Calculations on a single Bi adatom at an A step (with a square microfacet) of Ag(111) with r²SCAN+rVV10 (remark: this method missed its lab check on barriers) yield an upper-terrace surface diffusion activation energy, hop mechanism of 0.070 eV, an Ea for hopping along the step foot of 0.328 eV, a step-descent barrier by hopping, from the upper step edge of 0.621 eV, an ES barrier for descent by hopping, E_saddle(step) − E_saddle(terrace) of 0.486 eV, a push-out barrier for step descent, from the upper edge of 0.096 eV and an ES barrier for descent by exchange, E_saddle(step) − E_saddle(terrace) of -0.039 eV.
Calculations on a lone In adatom at a square-microfaceted A step on Pt(111) with RPBE (remark: the same calculation in r2SCAN+rVV10 missed its lab check on barriers) yield an upper-terrace surface diffusion activation energy, hop mechanism of 0.075 eV, an Ea for hopping along the step foot of 0.334 eV, a step-descent barrier by hopping, from the upper step edge of 0.107 eV, an ES barrier for descent by hopping, E_saddle(step) − E_saddle(terrace) of 0.044 eV, a push-out barrier for step descent, from the upper edge of 0.597 eV and an ES barrier for descent by exchange, E_saddle(step) − E_saddle(terrace) of 0.534 eV.